According to PBEsol, the (11-20) SrPtPdO6 surface (space group P312) (10.4 Å thick film) has a surface energy σ of 1.30 J/m^2.

At the MACE-MPA-0 (machine-learned potential) level, the (11-20) surface of RbCrVCl6 (space group P312) (9.3 Å film) shows a surface energy σ of 0.23 J/m^2.

At the HSE06 level, the (100) Sr2Ag2Ga surface (space group C2/c) (10.0 Å thick film) (remark: doubtful: it includes the strain energy of another functional's geometry) shows a surface energy σ of 0.53 J/m^2.

At the WC level, the (001) RhSn4 surface (space group I4_1/acd) (11.6 Å thick film) (remark: doubtful: it includes the strain energy of another functional's geometry) shows a surface energy σ of 0.69 J/m^2.